Formula	Symmetry	Case	Theory	Result
ZnNi2Ga	Fm-3m	-	HSE06	density of states N(E) averaged over approximately EF ± 0.2 eV 0.374 states/eV per atom; ⟨vF⟩ 8.488 10⁵ m/s
antiperovskite La3AlN	Pm-3m	-	LDA	density of states N(E) averaged over approximately EF ± 0.2 eV 0.571 states/eV per atom
tetragonal Ba2RuRhSn2	P-4m2	-	HSE06	density of states N(E) averaged over approximately EF ± 0.2 eV 0.557 states/eV per atom; VRH shear modulus G 23.05 GPa; Young's modulus (Voigt–Reuss–Hill average) 56.81 GPa; single-crystal elastic constant C11 108.8 GPa; single-crystal elastic constant C12 37.50 GPa; single-crystal elastic constant C13 17.24 GPa
hexagonal NbRu3Co2	P-6m2	-	LDA	density of states N(E) averaged over approximately EF ± 0.2 eV 1.276 states/eV per atom; spin polarization near the Fermi level 9.43 %; maximum spin magnetic moment on a single atom 0.991 μB
L12 TiPt3	Pm-3m	keeping the HfPt3 lattice	PBEsol	density of states N(E) averaged over approximately EF ± 0.2 eV 0.442 states/eV per atom; ⟨vF⟩ 2.443 10⁵ m/s
cubic TiMoNbIr	F-43m	-	TASK	density of states N(E) averaged over approximately EF ± 0.2 eV 0.539 states/eV per atom; ⟨vF⟩ 3.181 10⁵ m/s
FeCo3Pt2	P2/m	-	AM05	density of states N(E) averaged over approximately EF ± 0.2 eV 1.125 states/eV per atom; spin polarization near the Fermi level -57.78 %; maximum spin magnetic moment on a single atom 2.715 μB
CaPdAl6	P4/mmm	-0.8% biaxial strain in the (001) plane	HISS	density of states N(E) averaged over approximately EF ± 0.2 eV 0.244 states/eV per atom; strain energy 1.333 meV per atom; avg. in-plane stress (+ = tension) -1.072 GPa
orthorhombic AgZn2Al	Pmmn	keeping the CuZn2Al lattice	PBEsol	density of states N(E) averaged over approximately EF ± 0.2 eV 0.186 states/eV per atom
tetragonal PdCu4	I4/m	-	WC	density of states N(E) averaged over approximately EF ± 0.2 eV 0.328 states/eV per atom
trigonal BaMoBiO6	P312	keeping the BaMoSbO6 lattice	PBEsol+U	density of states N(E) averaged over approximately EF ± 0.2 eV 0.366 states/eV per atom
orthorhombic WMoPt2Al4	Pmmm	-	HSE06	density of states N(E) averaged over approximately EF ± 0.2 eV 0.391 states/eV per atom
tetragonal Ti2VB2	P4/mbm	-	rev-vdW-DF2	density of states N(E) averaged over approximately EF ± 0.2 eV 0.950 states/eV per atom
rhombohedral GeSi3	R-3	+1% (0001) biaxial strain	vdW-DF-C09	density of states N(E) averaged over approximately EF ± 0.2 eV 0.108 states/eV per atom
tetragonal TiNbIn	I4mm	-	r²SCAN	density of states N(E) averaged over approximately EF ± 0.2 eV 1.120 states/eV per atom; ⟨vF⟩ 2.496 10⁵ m/s; orientationally averaged unscreened plasma frequency 3.586 eV; in-plane Drude plasma frequency 4.006 eV; intraband plasma frequency ωp (E ∥ c) 2.544 eV; directionally averaged resistivity–mean free path product 11.31 10⁻¹⁶ Ω m²
Ba2AuCu	R3m	-	HSEsol	density of states N(E) averaged over approximately EF ± 0.2 eV 0.506 states/eV per atom; ⟨vF⟩ 3.744 10⁵ m/s; VRH shear modulus G 8.39 GPa; Young's modulus (Voigt–Reuss–Hill average) 22.01 GPa; single-crystal elastic constant C11 46.85 GPa; single-crystal elastic constant C12 20.69 GPa